{"formula": "FeNi6Si", "sg": "#123", "xc": "r2SCAN", "bulk modulus B [GPa]": 223}
{"formula": "Hf2Te", "sg": "#12", "xc": "r2SCAN+rVV10", "bulk modulus B [GPa]": 87}
{"formula": "Ba12Br5F19", "sg": "#189", "xc": "r2SCAN", "bulk modulus B [GPa]": 54}
{"formula": "ordered Ta4Se3.5S3.5", "sg": "#146", "xc": "r2SCAN+rVV10", "bulk modulus B [GPa]": 81}
{"formula": "Fe7O12Zn2", "sg": "#141", "xc": "r2SCAN+U", "bulk modulus B [GPa]": 182}
{"formula": "As5SSc5Sr", "sg": "#123", "xc": "r2SCAN", "bulk modulus B [GPa]": 79}
{"formula": "Sn2GeO6", "sg": "P-421m", "xc": "r2SCAN", "bulk modulus B [GPa]": 213}
{"formula": "Al6CaPd", "sg": "#123", "xc": "r2SCAN", "bulk modulus B [GPa]": 81}